Simulation summary

## amorphous Si40O70 cell representing SiOₓ at x = 1.75, reaction Si-Si + HCl → Si-Cl + H-Si of one molecule with one Si-Si bond, at one 2.38 Å bond picked as typical, with the attacked Si bonded to 3 O and 1 Si, and the leaving Si to 3 O and 1 Si at angles of 107°, 108° and 118° to the bond, with the molecule beside it, before it reacts
r2SCAN+rVV10 results
remark: the glass is a bond-switching model
distance between the attacked and leaving Si atoms: 2.40 Å
distance between the attacked Si and the Cl of the molecule: 3.76 Å
separation between the incoming molecule's Cl and the transferred H: 1.29 Å
r(leaving Si···transferred H): 5.11 Å